According to r²SCAN, Y2Mo2C3 (C2/m, monoclinic) has a shear modulus of 106 GPa and a Young's modulus (Y) of 262 GPa.
According to r²SCAN, Na2In2GeS6 (Cc, monoclinic) has a shear modulus of 11 GPa and a Young's modulus (Y) of 28 GPa.
According to r²SCAN, K2CdSiO4 (Pca21, orthorhombic) has a shear modulus of 21 GPa and a Young's modulus (Y) of 56 GPa.
According to r²SCAN, YFeCo (Imma, orthorhombic) has a shear modulus of 49 GPa and a Young's modulus (Y) of 126 GPa.
According to r²SCAN, La3BiO6 (Cmcm, orthorhombic) has a shear modulus of 37 GPa and a Young's modulus (Y) of 96 GPa.
According to r²SCAN, YAsTe (Pnma, orthorhombic) has a shear modulus of 46 GPa and a Young's modulus (Y) of 112 GPa.
At the r²SCAN level, 1T-SiS2 (P-3m1, trigonal) shows a shear modulus of 25 GPa and a Young's modulus (Y) of 60 GPa.
According to r2SCAN+rVV10, CaY3Ag4 (P4/mmm, tetragonal) has a shear modulus of 28 GPa and a Young's modulus (Y) of 73 GPa.
At the r2SCAN+U level, SrFe(PO4)F2 (P21/c, monoclinic) shows a shear modulus of 43 GPa and a Young's modulus (Y) of 113 GPa.
At the r²SCAN level, Y2TeS2 (Immm, orthorhombic) shows a shear modulus of 25 GPa and a Young's modulus (Y) of 64 GPa.
According to r²SCAN, Nb3Si (I-4) has a shear modulus of 68 GPa and a Young's modulus (Y) of 181 GPa.
According to r²SCAN, Ba2InGaO5 (Imma, orthorhombic) has a shear modulus of 54 GPa and a Young's modulus (Y) of 139 GPa.
According to r2SCAN+D4, Cu3TaSe3S (R3m, rhombohedral) has a shear modulus of 26 GPa and a Young's modulus (Y) of 65 GPa.
At the r²SCAN level, NaGd2Se3 (Immm, orthorhombic) shows a shear modulus of 37 GPa and a Young's modulus (Y) of 90 GPa.
At the r²SCAN level, ZrTi2PdO (Cmcm, orthorhombic) shows a shear modulus of 74 GPa and a Young's modulus (Y) of 192 GPa.
At the r²SCAN level, FeCoB2 (P21/m) shows a shear modulus of 158 GPa and a Young's modulus (Y) of 397 GPa.